First-principles data

A surface Hf atom (bonded to 7 O; 1.8 Å below the adsorbate-free surface's top heavy atom) beside intact adsorbed TaF5 on hydroxylated monoclinic HfO$_{2}$(-111) surface (2.3 terminal OH/nm², 2.3 bridging OH/nm²) (adsorption density 0.76 nm⁻²) was studied in r²SCAN+rVV10 (remark: partly dissociated, with a bond stretched by over 18%; a bond of the surface opens), where its shortest Hf–O bond length equals 2.05 Å and its longest Hf–O bond length equals 2.26 Å.